Calculated properties

[HSE06] V_O + 2 H near the m-HfO2(001)/a-SiO2 interface, 2.5 Å into the monoclinic HfO2 from interface 1 (remark: one site in one model; a metastable level; the passivant doesn't stay bonded at the defect; its depth differs with its charge; this method missed its lab check): +4/+3 transition energy with respect to the valence-band top of monoclinic HfO2 = 2.67 eV, +3/+2 transition energy with respect to the valence-band top of monoclinic HfO2 = 1.42 eV